Computed values

[r²SCAN on r²SCAN+rVV10 geometries] bare Mo(110), C atom (in CH3In; bonded to 3 H and In) of reacted InMe3 (split into CH3In (on Mo) and 2 × CH3 (on Mo)), coverage 0.89 per nm² (remark: other products may be lower; a charge-transfer final state, so the main line may lie higher): Bader charge of C with the core hole (hole charge included) = -1.20 e, ΔN_Bader of the adsorbate (core-hole state minus ground state, overestimates charge transfer) = 0.88
[PBE0-D3(BJ)//ωB97X-D3(BJ)] gas-phase dissociative electron attachment e⁻ + MePO3H2 → CH2P(O)(OH)2⁻ + H, parent molecule: methylphosphonic acid (remark: not checked against measurements): 0 K thermochemical threshold energy = 2.54 eV
[r²SCAN+rVV10//rev-vdW-DF2] surface decomposition of Al(CH3)2ClI* to Al(CH3)2I* + Cl* on the Al termination of Al3Ta(110) (remark: this method puts whole depositions too far uphill): ΔE_rxn (species adsorbed separately) = -0.30 eV
[scalar-relativistic r²SCAN] pair of neutral Mg and Pb atoms in vacuum, lowest state identified, spin-unrestricted SCF: expectation value of the S² operator with the atoms 0.6 Å apart = 0.00, expectation value of the S² operator with the atoms 0.7 Å apart = 0.00, expectation value of the S² operator with the atoms 0.8 Å apart = 0.57, expectation value of the S² operator with the atoms 0.9 Å apart = 0.48, expectation value of the S² operator with the atoms 1 Å apart = 2.01, expectation value of the S² operator with the atoms 1.1 Å apart = 2.01
[ωB97X-D3(BJ)] gaseous GeEt4⁺, doublet, cation of: tetraethylgermane: shortest Ge–C bond length (central atom to ligand) = 1.933 Å, longest Ge(center)–C(ligand) distance = 2.291 Å, narrowest C–Ge–C angle = 98 degrees, largest angle subtended at Ge by two C atoms = 117 degrees
[optB88-vdW//rev-vdW-DF2] the reaction Al(EtCp)* → Al* + (EtCp)* on Al/Co-terminated CoAl(110) (remark: the same calculation in rev-vdW-DF2 missed its lab check; DFT didn't follow the whole path): ETS − EIS, with the adsorbed reactant as initial state = 1.04 eV, ETS relative to the gas-phase reactant = -2.13 eV
[r²SCAN+rVV10] one Hf atom on free-standing monolayer 1H-MoS2 with two neighbouring S vacancies in the upper face, at its deepest site: height above the mid-plane of the sheet = 2.05 Å, QTAIM charge of Hf = 1.59 e, Hirshfeld spin population of Hf, N↑ − N↓ = 0.00 Bohr magnetons, net magnetic moment (spin) = 0 Bohr magnetons, d_min(Hf–S) = 2.44 Å, d_min(Hf–Mo) = 2.62 Å
[rev-vdW-DF2//r²SCAN+rVV10] clean Cu(111), (cyclopentadienyl)tris(dimethylamido)hafnium adsorbed on a full inhibitor layer of pivalic acid (bound by tBuCOOH → C5H9O2* + ½ H2; 3.4 per nm²), in-plane cell area 1.48 nm² (remark: not checked against measurements): energy change on adsorption of the intact molecule (negative if bound) = -0.57 eV